Simulation summary

Compound  Space group  System  Method  Remark  Result
HfIrSiTe6  P312  -  r²SCAN+rVV10  -  heat of formation -0.34 eV atom⁻¹
K$_{2}$LiTi$_{5}$O$_{12}$  P1  -  r²SCAN+U  the magnetic order is undecided  site magnetic moment (max.) 0.76 μB; saturation magnetic polarisation J$_{s}$ 0.04 T; ferromagnetic stabilization energy relative to the lowest competing magnetic order 0.0 meV per magnetic atom
RhAl$_{2}$Si  Pnma  spin-restricted  r2SCAN  -  volume per atom 15.3 Å3/atom
NaScGeS$_{4}$  Pnma  -  G0W0 with the Bethe-Salpeter equation (from r²SCAN)  -  theoretical optical band gap (G0W0-BSE) 2.87 eV; lowest G₀W₀-BSE excitation energy at Q = 0 2.93 eV; theoretical exciton binding energy E$_{b}$ accounted for in the optical band gap 0.25 eV
La$_{3}$NiO$_{4}$  R$\bar{3}$m  -  r2SCAN  -  heat of formation -3.06 eV atom⁻¹
CuSi$_{2}$  Pmma  -  r2SCAN  -  heat of formation 0.01 eV atom⁻¹
CoV$_{2}$O$_{4}$  I4$_{1}$/amd  -  r²SCAN+U  -  volume per atom 10.7 Å3/atom
HoVO$_{4}$  P4/nbm  -  r2SCAN  4f moments left out  magnetic moment per atom 0.00 μB per atom
MgCd$_{2}$FeSn$_{2}$O$_{8}$  C2/m  -  r²SCAN+U  the magnetic order is undecided  magnetic moment per atom 0.00 μB per atom
Cs2RbFe2GaO6  P21  -  r2SCAN  -  heat of formation -1.85 eV atom⁻¹
K$_{12}$Ga$_{5}$Ge$_{7}$H$_{41}$  Pm  -  r2SCAN  -  reaction energy for H$_{2}$ evolution 0.20 eV per molecule; first-step weight loss due to H$_{2}$ release 1.03 %
ScZrMn$_{3}$Co  Amm2  -  r2SCAN  -  calculated density 6.41 g cm⁻³; energy above the convex hull of competing phases 34 meV atom⁻¹; E$_{coh}$ 4.20 eV atom⁻¹; DOS at E$_{F}$ 0.79 per eV per atom